Calculated properties

HISS gives Ba replacing Hf paired with a vacancy on the O sublattice in m-HfO<sub>2</sub> (3-fold Hf-coordinated O site, mean distance 2.08 Å, total magnetic moment 0 μB for q = -2 and 1 μB for q = -3) (remark: such values missed their lab check) a vertical photoionization energy (electron release from charge -3) of 1.09 eV.